DFT results

At the BEEF-vdW on rescaled rev-vdW-DF2 geometries level, substitutional W at the Si site 1.6 Å below the Ni/Si-terminated NiSi(010) surface (b < a < c setting) (remark: the same calculation in rev-vdW-DF2 missed its lab check on pure metals; a host atom moved far off its site; metastable, as a structure with a displaced host atom lies lower) shows a substitution energy (W taken from solid W, Si returned to solid Si) of 1.88 eV and a segregation energy (from the like site 5.0 Å deep, negative if this site is favored) of -1.27 eV.

According to rev-vdW-DF2, Ta-doped Rh(111) (one substitutional dopant, site 2.2 Å below the surface) (remark: this method missed its lab check on pure metals) has a substitution energy (Ta taken from solid Ta, Rh returned to solid Rh) of -2.64 eV and a segregation energy (from the like site 4.3 Å deep, negative if this site is favored) of -0.56 eV.

According to RPBE on rescaled rev-vdW-DF2 geometries, one magnesium atom incorporated on the titanium sublattice of C54-type TiSi₂ at 4.7 Å below the silicon-terminated (111) face (shortest axis a, longest axis c) (remark: the same calculation in rev-vdW-DF2 missed its lab check on pure metals; the clean surface is partly reconstructed) has a substitution energy (Mg taken from solid Mg, Ti returned to solid Ti) of 2.74 eV.

At the RPBE on rescaled rev-vdW-DF2 geometries level, the θ-CuAl₂(001) slab with one W atom substituted at the Cu site 3.5 Å below its Al-terminated surface (remark: the same calculation in rev-vdW-DF2 missed its lab check on pure metals) shows a substitution energy (W taken from solid W, Cu returned to solid Cu) of 1.80 eV.

At the rev-vdW-DF2 level, In_Al in NiAl(110) (Al/Ni-terminated, site depth 2.1 Å) (remark: this method missed its lab check on pure metals) shows a substitution energy (In taken from gaseous InH3 minus 3/2 H2, Al returned to solid Al) of -0.50 eV and a segregation energy (from the like site 4.2 Å deep, negative if this site is favored) of 0.08 eV.

At the rev-vdW-DF2 level, Sb-doped Ru(101̄0) (one substitutional dopant, site 0.7 Å below the surface) (Sb moves off-site on relaxation) (remark: this method missed its lab check on pure metals) shows a substitution energy (Sb taken from gaseous SbH3 minus 3/2 H2, Ru returned to solid Ru) of -2.98 eV and a segregation energy (from the like site 4.6 Å deep, negative if this site is favored) of -2.56 eV.

At the RPBE on rescaled rev-vdW-DF2 geometries level, Ga-doped W(110) (one substitutional dopant, site 4.4 Å below the surface) (remark: the same calculation in rev-vdW-DF2 missed its lab check on pure metals) shows a substitution energy (Ga taken from gaseous GaH3 minus 3/2 H2, W returned to solid W) of -0.38 eV.

According to r2SCAN+rVV10 on rescaled rev-vdW-DF2 geometries, the Al-terminated Al₃Ti(110) slab with C substituted at one Al site 5.4 Å below the surface (C moves off-site on relaxation) (remark: the same calculation in rev-vdW-DF2 missed its lab check on pure metals) has a substitution energy (C taken from gaseous CH4 minus 2 H2, Al returned to solid Al) of 3.75 eV.

At the rev-vdW-DF2 level, Mg-doped Pd(111) (one substitutional dopant, site 4.5 Å below the surface) (remark: this method missed its lab check on pure metals) shows a substitution energy (Mg taken from solid Mg, Pd returned to solid Pd) of -2.17 eV.

At the r2SCAN+rVV10 on rescaled rev-vdW-DF2 geometries level, I in place of one N atom 2.4 Å below the N-terminated ε-TaN(10-11) surface (remark: the same calculation in rev-vdW-DF2 missed its lab check on pure metals; metastable, as the impurity lies over 1 eV lower away from the site) shows a substitution energy (I taken from gaseous HI minus ½ H2, N returned to gaseous NH3 minus 3/2 H2) of 10.57 eV and a segregation energy (from the like site 4.8 Å deep, negative if this site is favored) of -0.55 eV.

At the BEEF-vdW on rescaled rev-vdW-DF2 geometries level, C_Co in CoSi₂(110) (Co/Si-terminated, site depth 1.9 Å) (remark: the same calculation in rev-vdW-DF2 missed its lab check on pure metals) shows a substitution energy (C taken from gaseous CH4 minus 2 H2, Co returned to ferromagnetic solid Co) of 3.88 eV and a segregation energy (from the like site 3.8 Å deep, negative if this site is favored) of -0.38 eV.

At the RPBE on rescaled rev-vdW-DF2 geometries level, substitutional Si at the Ir site 2.3 Å below the Al/Ir-terminated IrAl(110) surface (remark: the same calculation in rev-vdW-DF2 missed its lab check on pure metals; metastable, as a structure with a displaced host atom lies lower) shows a substitution energy (Si taken from solid Si, Ir returned to solid Ir) of 1.97 eV and a segregation energy (from the like site 4.4 Å deep, negative if this site is favored) of -0.94 eV.